| Crystal | Symmetry | System | Functional | Remark | Result |
|---|---|---|---|---|---|
| CdGa4Sb4Se | R3m | - | PET-OMAD-S (machine-learned potential) | - | elastic stiffness constant C44 20.59 GPa; Hill-averaged Poisson ratio 0.288; longitudinal acoustic velocity (polycrystalline average) 3.781 km/s; transverse sound velocity v_t of the polycrystalline aggregate 2.064 km/s; θ_D^el 224.5 K |
| PbBe4SSe4 | I-4m2 | - | DFT-LDA | doubtful: it includes the strain energy of another functional's geometry | ΔH_f -0.67 eV atom⁻¹ |
| MnVCo6Ga4 | C2/m | - | r²SCAN | doubtful | ΔH_f -0.23 eV atom⁻¹ |
| Ti3MoCN | Imm2 | - | MACE-MPA-0 (machine-learned potential) | - | K_0 171 GPa |
| SrNiSeO6 | P312 | - | SG4 | doubtful | ⟨ε_∞⟩ 5.902; long-wavelength refractive index n_∞ averaged over polarisation directions 2.429 |
| YScCu2Ga2 | P-3m1 | at 9 gigapascals | HSEsol | - | N(E) within ~0.2 eV of E_F 0.307 states/eV per atom |
| Pb6HgTe7 | I4/mmm | - | MACE-MPA-0 (machine-learned potential) | - | ΔH_f -0.36 eV atom⁻¹ |
| Ge3Si | R3m | - | DFT-LDA | - | calculated energy band gap 0.43 eV |
| Mg2Sn3S3Se2 | R-3m | - | GGA-PBEsol | - | lowest zone-center optical phonon frequency (negative if imaginary) 43.11 cm^-1 |
| In4AlPAs4 | Imm2 | at 3 gigapascals | evGW@r2SCAN | - | calculated energy band gap 1.29 eV |
| CsAcSeTe | R3m | uniaxial strain ε = -0.8% along [0001] | r²SCAN | - | lowest zone-center optical phonon frequency (negative if imaginary) 48.87 cm^-1 |
| Cu2SnSTeSe | P21 | - | GGA-PBEsol | - | atomic volume 23.3 Å^3/atom |
| Cu2ZnY2Se5 | Cm | - | AM05 | doubtful: it includes the strain energy of another functional's geometry | ΔH_f -0.89 eV atom⁻¹ |
| BaAg2SnS3Se | P1 | - | AM05 | doubtful: it includes the strain energy of another functional's geometry | ΔH_f -0.71 eV atom⁻¹ |
| BaAu2GaGe | F222 | - | HSE | - | calculated energy band gap 0.00 eV |
| LaScGeO5 | C2/c | - | GGA-PBEsol | - | m_h* (harmonic average over directions) 1.068 m0 |
| TeP2O6F2 | P-3 | (0001) biaxial strain, ε = -1% | r2SCAN+D3(BJ) | - | atomic volume 14.1 Å^3/atom |
| CdBe3S3Se | Pmm2 | -3% uniaxial strain along [100] | DFT-LDA | without LO-TO splitting | highest Γ-point phonon frequency 638 cm^-1 |
| ZnCd2Al3Bi3Te3 | Cm | - | PET-MAD-S 1.6+D3(BJ) (machine-learned potential) | - | Hill-averaged shear modulus G_H 20.00 GPa; polycrystalline Young's modulus (Hill) 52.03 GPa; highest Gamma-point phonon wavenumber of the calculated cell 299.9 cm^-1; energy of mixing ΔE_mix (reference states: CdAlBiTe and ZnAlBiTe, both in space group R3m) -0.879 meV atom⁻¹; Hill-averaged Poisson ratio 0.301; longitudinal acoustic velocity (polycrystalline average) 3.431 km/s |
| ZrSn2S4Se2 | P3m1 | at 4 gigapascals | HSE06+D3(BJ) | - | calculated E_g^dir 1.648 eV |
| CdSnAsSb | R3m | uniaxial strain ε = +1.5% along [0001] | PBEsol+D3(BJ) | - | atomic volume 30.1 Å^3/atom |
| Zr3Pd4As4 | I-42m | - | SCAN | - | calculated E_g^dir 0.980 eV |
| Au2ZnSiO4 | I-4 | - | MGGAC | - | N(E) within ~0.2 eV of E_F 0.353 states/eV per atom |
| SeAt | P-1 | - | BEEF-vdW | - | atomic volume 48.0 Å^3/atom |